Computed values

1. Cs2InBiI6 in R-3: r²SCAN cell volume per atom 49 A^3/atom
2. strontium calcium gold nitride (SrCa2AuN) in P4/mmm: GGA-PBEsol cell volume per atom 23 A^3/atom
3. MgGeN2 in R-3m: PET-OMAD-S (machine-learned potential) cell volume per atom 9 A^3/atom
4. Ba2InO3Br in P4/nmm, -1% biaxial strain in the (001) plane: GGA-PBEsol cell volume per atom 19 A^3/atom